According to r2SCAN meta-GGA, a Ga atom (bonded to 4 O; 3.65 Å from the defect) at an O vacancy (charge 0; the missing O was bonded to 2 In and 1 Zn; nearest metals In at 1.7 Å, In at 2.0 Å, Zn at 2.6 Å, Ga at 3.4 Å and Ga at 3.7 Å) in InGaZnO$_{4}$ in the amorphous phase (remark: such values missed their lab check; a learned potential made the glass) has a C_Q(⁷¹Ga) of 20.7 MHz and an electric-field-gradient (EFG) asymmetry η of 0.79.